First-principles data

With r2SCAN+rVV10, we obtain for trichloro(cyclopentadienyl)hafnium adsorbed on a full inhibitor layer of acetylacetone (enol) (bound by Hacac → C5H7O2* + ½ H2; 2.7 per nm²) on bare Cu(111) (1.48 nm² cell) (remark: it binds more strongly between the inhibitors; the inhibitors move aside, over an unknown barrier) a shortest distance from the molecule's Cl to the surface's Cu of 2.36 Å, a shortest distance from the molecule's Hf to an inhibitor's O of 2.04 Å, a height of the precursor's Hf above the undisturbed layer's top heavy atom of -0.3 Å and a net Bader charge of the adsorbed molecule of -0.12 e.